Simulation summary

cubic Cu$_3$V (Pm$\bar{3}$m, #221)
functional: HSE06 hybrid DFT
remark: doubtful: it includes the strain energy of another functional's geometry
formation energy from the elements: 0.07 eV per atom

tetragonal Zr$_2$N$_2$S (I4/mmm, #139)
functional: GGA-PBEsol
formation energy from the elements: -1.58 eV per atom